Simulation summary

| formula | system | method | remark | result |
|---|---|---|---|---|
| zircon (ZrSiO4) | phosphorus-vacancy pair (P_Si–Vac_Si), charge 0, Cs symmetry, local vibrational mode: the highest of 2, mainly a stretch of O-O | r²SCAN | its lab check passed, but had no case like this | vibrational frequency in the harmonic approximation 1229 cm-1; harmonic LVM frequency with the defect's ¹⁶O replaced by ¹⁸O 1194 cm-1; harmonic vibrational frequency with one ¹⁶O atom 1.31 Å from the defect's O replaced by ¹⁸O 1194 cm-1 |
| AlN (aluminum nitride) | lithium-vacancy pair (Li_Al–Vac_N), charge -2, spin 1/2, about Cs symmetry, nucleus: N with 4 Al at 1.86 to 1.94 Å, 4.79 Å from the atom with the most spin, mean of 2 alike | r2SCAN on HSE06 geometries | in a test radical the isotropic part was over 25% off the all-electron value | ¹⁴N isotropic hyperfine coupling constant 26.6 MHz; ¹⁴N anisotropic hyperfine constant b (A∥ = a + 2b) 2.01 MHz |